Formula; System; Functional; Remark; Result
am-InGaZnO4; "O atom (bonded to 4 Zn; 3.28 Å from the defect) at an O vacancy (charge +2; the missing O was bonded to 1 In, 1 Ga and 1 Zn; nearest metals Zn at 2.3 Å, In at 2.6 Å, Ga at 2.7 Å, Zn at 3.2 Å and In at 3.4 Å)"; DFT (r2SCAN); "such values missed their lab check; a learned potential made the glass"; "¹⁷O C_Q 2.49 MHz; η (EFG) 0.79"
(101) surface of α-cristobalite SiO2 with 4.9 Q³ silanols/nm²; "band of the O-H stretch of OH bonded to Hf (the 3rd highest in wavenumber of 3 such; one mode per cell) at the reacting site before the step Hf-O-H* + ZrCl4 → Hf-O-ZrCl3* + HCl (earlier: HfCl4 binds at O-H and loses Cl as HCl, then H2O replaces the grafted group's Cl with OH, releasing HCl (three times)), in-plane cell area of 1.6 nm²"; rev-vdW-DF2; not checked against measurements; infrared intensity I_⊥ (per cell, field perpendicular to the surface plane) 18 km/mol